Calculated properties

When Mg$_4$CuGa [I422, #97] (+2.4% isotropic strain within the (110) plane) is calculated with PET-OMAD-S (machine-learned potential), the energy relative to the unstrained cell is 5.557 meV/atom and the mean in-plane stress, positive in tension is 1.978 GPa.
We ran TM on Be$_3$Zn$_3$Se$_4$Te$_2$ [P3m1, #156] and found that its calculated band gap is 1.31 eV.
When Ti3C2As [P63/mmc] is calculated with r2SCAN+D3(BJ), the calculated band gap is 0.00 eV.
We ran PET-MAD-S 1.6 (machine-learned potential) on LaYSbBi [R3m, #160] (uniaxially strained by -2% along [11$\bar{2}$0]) and found that its volume is 33.1 Å³/atom.